Calculated properties

When the potassium sodium gold sulfide KNa₂AuS₂ [Pnnm, No. 58] is calculated with r2SCAN+rVV10, the conduction-band effective mass is 0.71 mₑ.

We ran DFT-r2SCAN on the potassium palladium fluoride K₂PdF₄ [C2/m, No. 12] and found that its conduction-band effective mass is 6.90 mₑ.

We ran DFT-r2SCAN on SrZnOS [Pnma, No. 62] and found that its conduction-band effective mass is 0.30 mₑ.

We ran r2SCAN+rVV10 on the cesium chromium selenide CsCrSe₃ [P-1, No. 2] and found that its conduction-band effective mass is 3.80 mₑ.

When the lanthanum silver manganese chloride LaAg₂MnCl₈ [P-1, No. 2] is calculated with r2SCAN+U+rVV10, the conduction-band effective mass is 5.60 mₑ.

When the lithium cobalt chloride LiCoCl₃ [P2₁/m, No. 11] is calculated with r2SCAN+U+rVV10, the conduction-band effective mass is 33.00 mₑ.

We ran r2SCAN+rVV10 on LuOCl [R-3m, No. 166] and found that its conduction-band effective mass is 1.40 mₑ.

We ran r2SCAN+U on Mn2ZrWO8 [Cmmm] and found that its conduction-band effective mass is 1.30 mₑ.

We ran r2SCAN+rVV10 on Tl₂NbSCl₅ [I4mm, No. 107] and found that its conduction-band effective mass is 1.60 mₑ.

When (CH₃NH₃)₂KRuBr₆ [P-3m1, No. 164] is calculated with r2SCAN+rVV10, the conduction-band effective mass is 4.40 mₑ.

We ran r2SCAN+rVV10 on LaPmO₂Br₂ [P4mm, No. 99] and found that its conduction-band effective mass is 0.78 mₑ.

When the iron gallium chloride FeGaCl₆ [Cm, No. 8] is calculated with r2SCAN+U+rVV10, the conduction-band effective mass is 48.00 mₑ.

We ran r2SCAN+rVV10 on KAuH₂Cl₈ [P-1, No. 2] and found that its conduction-band effective mass is 9.70 mₑ.

We ran r2SCAN+U on Ni(NO₃)₂ [Pmn2₁, No. 31] and found that its conduction-band effective mass is 16.00 mₑ.

When the rubidium lithium iridium oxide RbLi₆IrO₆ [R-3m, No. 166] is calculated with DFT-r2SCAN, the conduction-band effective mass is 14.00 mₑ.

We ran r2SCAN+rVV10 on the barium beryllium chloride BaBe₂Cl₆ [C2/c, No. 15] and found that its conduction-band effective mass is 2.00 mₑ.